formula & space group & method & volume-normalised absorption cross-section of a small spherical particle in water over 400–700 nm [μm²/μm³] & volume-normalised absorption cross-section of a small spherical particle in water over 700–1350 nm [μm²/μm³] \\
\hline
HfZr9Al2 & P4/mmm & r2SCAN & 14 & 4.1 \\
Mg$_8$Cu$_2$Ag & C2/m & r2SCAN & 7.6 & 2.4 \\
Th$_2$Al$_2$C$_3$ & Pnnm & r2SCAN & 9.8 & 2.5 \\
LaPt$_5$Sb & R-3 & r2SCAN & 13 & 3.6 \\
VMoNi & P4/nmm & r2SCAN & 8.4 & 2.5 \\
ZrNbAg & P4/nmm & r2SCAN & 12 & 4.9 \\
ScV2 & I4/mmm & r2SCAN & 10 & 4.8 \\
ZrAu & P4/mmm & r2SCAN & 26 & 5.0 \\
Y$_6$BiAs$_2$Te$_3$ & C2/m & r2SCAN+rVV10 & 11 & 14 \\
Ca$_2$PtAu$_3$Ga$_4$ & P-4m2 & r2SCAN & 27 & 3.9 \\
Y$_5$MgSe$_6$ & C2/m & r2SCAN & 44 & 7.9 \\
Y$_4$As$_2$PS & P2/m & r2SCAN & 10 & 14 \\
Pt$_7$Zn & Fm-3m & r2SCAN & 16 & 2.0 \\
WNi$_2$Rh & Pmmn & r2SCAN & 7.0 & 2.7 \\
ErAuSn & P6$_3$mc & r2SCAN & 9.6 & 2.6 \\
Zr$_3$Se & Pnma & r2SCAN & 13 & 4.2 \\
Sc3NiZn8 & R3m & r2SCAN & 16 & 4.5 \\
BaCuAl & P4/nmm & r2SCAN+rVV10 & 28 & 5.6 \\
CoPt$_3$ & P-6m2 & r2SCAN & 12 & 2.8 \\
ordered IrGe$_{0.5}$Si$_{0.5}$ & P2$_1$/m & r2SCAN & 9.4 & 8.0 \\
Pd$_4$Si & Fdd2 & r2SCAN & 19 & 5.7 \\
Sr3Rh2Au2Ge4 & Immm & r2SCAN & 22 & 6.5 \\
CoNi$_3$Al$_4$ & P4/mmm & r2SCAN & 20 & 8.9 \\
Zr3Ti4 & P63/m & r2SCAN & 12 & 3.7 \\
Y$_6$BiSb$_2$Te$_3$ & C2/m & r2SCAN+rVV10 & 11 & 17 \\
Y$_6$Rh$_5$Ga & Immm & r2SCAN & 23 & 6.3 \\
fluorite-type AuAl$_2$ & - & r2SCAN & 25 & 1.9 \\
Cu$_3$Au$_4$Zn$_2$ & C2/m & r2SCAN & 28 & 1.1 \\
YBiPdSe$_3$ & Cmcm & r2SCAN+rVV10 & 11 & 2.1 \\
LaRh$_2$Sn$_2$ & I4/mmm & r2SCAN & 19 & 7.4 \\
MnNiRuGe & F-43m & r2SCAN & 12 & 6.2 \\
ZrPt$_9$Al$_2$ & P4/mmm & r2SCAN & 8.7 & 3.4 \\